Computed values

TaNb3C3 (R3m), Nb-site Ti (site 2 of 3), 1 in every 12, with +1.5% equibiaxial strain parallel to (0001) in the ordered crystal's frame by DFT-PBE => density of electronic states g(E) within roughly 0.4 eV on either side of the Fermi level 0.450 states/eV per atom
WGeSi (I4mm) by DFT-PBEsol => density of electronic states g(E) within roughly 0.4 eV on either side of the Fermi level 0.196 states/eV per atom